Computed values

Within LAK on r²SCAN geometries, an O atom (bonded to 3 Ga; 2.43 Å from the defect) at interstitial H (charge -1; as H on metal; nearest metals Ga at 1.6 Å, Ga at 1.6 Å, Ga at 2.5 Å, Ga at 3.1 Å and Ga at 3.3 Å) in amorphous phase of In-Ga-Zn-O with 1:4:1 cation stoichiometry (remark: such values missed their lab check; a learned potential made the glass; usually not the lowest form at this charge; includes a lasting rearrangement of the glass) is found to have a quadrupole coupling C_Q of ¹⁷O of -2.68 MHz.